crystal & symmetry & method & result & experiment \\
\hline
Hf2N2Po & P2_1/m, no. 11 & r²SCAN+rVV10 & density 10.67 g/cm³; cohesive energy 6.65 eV/atom & - \\
HfCu4Al8 & I4/mmm & DFT (r2SCAN) & density 5.76 g/cm³; energy above competing phases 41 meV/atom; cohesive energy 4.15 eV/atom; states at Fermi level 0.27 per eV per atom & - \\
RhYbGe & Pnma, no. 62 & DFT (r2SCAN) & density 10.49 g/cm³; energy above competing phases -10 meV/atom; cohesive energy 4.70 eV/atom; states at Fermi level 1.06 per eV per atom & - \\
Rh3AcB & Pm-3m, no. 221 & DFT (r2SCAN) & density 11.25 g/cm³; energy above competing phases -22 meV/atom; cohesive energy 5.85 eV/atom; states at Fermi level 0.53 per eV per atom & - \\
Na3KO2 & Pn-3m, no. 224 & DFT (r2SCAN) & density 2.40 g/cm³; energy above competing phases 88 meV/atom; cohesive energy 2.85 eV/atom & - \\
MgAu8 & P-31m & DFT (r2SCAN) & density 16.92 g/cm³; energy above competing phases 10 meV/atom; cohesive energy 3.41 eV/atom; states at Fermi level 0.27 per eV per atom & - \\
ScLiGeO4 & Pnma, no. 62 & DFT (r2SCAN) & density 3.95 g/cm³; energy above competing phases 5 meV/atom; cohesive energy 5.67 eV/atom & - \\
TaP & I4_1md, no. 109 & r²SCAN+rVV10 & density 11.26 g/cm³; energy above competing phases -189 meV/atom; cohesive energy 6.99 eV/atom; states at Fermi level 0.04 per eV per atom & density = 10.9 g/cm³ (NbAs type) \\
Cs2SiTe3 & C2/m, no. 12 & DFT (r2SCAN) & density 4.06 g/cm³; energy above competing phases -7 meV/atom; cohesive energy 3.00 eV/atom & - \\
SrBaLi2Sb2 & Pmn2_1, no. 31 & r²SCAN+rVV10 & density 4.62 g/cm³; energy above competing phases 12 meV/atom; cohesive energy 3.30 eV/atom & - \\
SrCeCu2O4 & C2/c & DFT (r2SCAN) & density 5.08 g/cm³; energy above competing phases 33 meV/atom; cohesive energy 5.45 eV/atom & - \\
RuMg2H6 & Fm-3m, no. 225 & DFT (r2SCAN) & density 3.59 g/cm³; energy above competing phases -94 meV/atom; cohesive energy 3.04 eV/atom & - \\
LaCuO2 & P63/mmc & DFT (r2SCAN) & density 5.38 g/cm³; energy above competing phases 19 meV/atom; cohesive energy 5.87 eV/atom & - \\
Ba2CuNiN2 & P21/c & DFT (r2SCAN) & density 5.68 g/cm³; cohesive energy 4.21 eV/atom; states at Fermi level 0.38 per eV per atom & - \\
AsClF4 & Imm2 & r²SCAN+rVV10 & density 2.85 g/cm³; energy above competing phases 53 meV/atom; cohesive energy 3.24 eV/atom & - \\
delafossite CuRhO2 & R-3m & DFT (r2SCAN) & density 7.04 g/cm³; energy above competing phases -50 meV/atom; cohesive energy 4.56 eV/atom & - \\